According to ωB97M-V/SMD//B3LYP-D4 with no outer waters, [LaF$_{2}$(H$_{2}$O)$_{6}$]⁺ in aqueous solution (DD-8 geometry, singlet) has a WBO(La–F) of 0.52, a lowest La–OH2 Wiberg bond index of 0.20 and a highest Wiberg bond index (WBI) between La and a coordinated water molecule of 0.23.
At the ωB97M-V/SMD//B3LYP-D4 with no outer waters level, aqueous [LaF(OH)(H2O)6]⁺ (distorted dodecahedral, singlet) shows a WBO(La–F) of 0.45, a bond order between lanthanum and coordinated OH⁻ from Wiberg analysis of 0.49, a lowest La–OH2 Wiberg bond index of 0.17 and a highest Wiberg bond index (WBI) between La and a coordinated water molecule of 0.25.